## MgNbRuAl (F-43m), (110) face, t_film = 4.4 Å
DFT (r2SCAN) results
computed energy gap: 0.00 eV

## W4Ir5Zn (P4/mmm), (101) face, t_film = 11.0 Å
r²SCAN+SOC results
computed energy gap: 0.00 eV

## TiIrCo (P63/mmc)
DFT (PBEsol) results
computed energy gap: 0.00 eV

## AuAg (Imma)
MS-B86bl results
computed energy gap: 0.00 eV

## Sc2HfNiCu2Al3 (Amm2)
HISS results
computed energy gap: 0.00 eV

## HfFeIr2Co2Ga2 (P-4m2)
DFT (PBEsol) results
computed energy gap: 0.00 eV

## HfGeO4 (I41/amd)
hybrid DFT (HSE06) results
computed energy gap: 6.35 eV

## SrLaAu3 (Cmcm), (001) face, t_film = 9.1 Å
HSEsol results
computed energy gap: 0.00 eV

## Zr2Sn (Pnma), (001) face, t_film = 13.7 Å
hybrid DFT (HSE06) results
computed energy gap: 0.00 eV

## Ba3Ni2O6 (I4/mmm)
PBEsol+DMFT results
computed energy gap: 0.00 eV

## HoSI (Pmmn), sheet, 1L
optPBE-vdW results
computed energy gap: 0.00 eV

## TaNb4CN4 (I4mm)
hybrid DFT (HSE06) results
computed energy gap: 0.00 eV